First-principles data

Compound  Space group  Theory  Onset of direct absorption at 10 per μm [eV]  Direct absorption at 589 nm [per μm]  Efficiency of an ideal solar cell 0.5 μm thick by direct absorption [%]
Cs$_{2}$CdGeCl$_{6}$  No. 225  r²SCAN+rVV10 shifted to the HSE06 gap  3.53  0.00  0.8
NaPb2IO6  Fm-3m  r²SCAN shifted to the HSE06 gap + SOC  4.43  0.00  0.0
K4LaNp3O12  Im-3m  r²SCAN shifted to the HSE06 gap  3.10  0.00  5.5
Ra$_{2}$LuNbO$_{6}$  No. 225  r²SCAN shifted to the HSE06 gap  4.71  0.00  0.0